We ran HSE06 on r2SCAN geometries on an O atom (bonded to 1 In, 1 Ga and 1 Zn; 2.63 Å from the defect) at interstitial H (charge +1; as a hydroxyl; nearest metals Ga at 2.4 Å, Zn at 2.5 Å, In at 2.9 Å, Zn at 2.9 Å and Zn at 3.0 Å) in amorphous InGaZnO4 of low density (5.24 g/cm³) (remark: such values missed their lab check; a learned potential made the glass; includes a lasting rearrangement of the glass; the sign means little, as η is near 1) and found that its C_Q(¹⁷O) is -5.41 MHz.